LAK with a full core hole on r²SCAN geometries gives an O atom (neighbours Ga at 1.84 Å (which has 4 O), Ga at 1.85 Å (4 O), In at 2.21 Å (6 O)) in amorphous-phase InGaZnO₄ (defect-free, quenched sample 8, 1 eV broadening, energy scale calibrated to ZnO's measured peak) (remark: not checked against measurements; a learned potential made the glass) an O K-edge XAS peak cross-section (1st of 2 peaks) of 1.18 Mb and a peak absorption cross section at the oxygen K edge (2nd peak out of 2) of 0.32 Mb.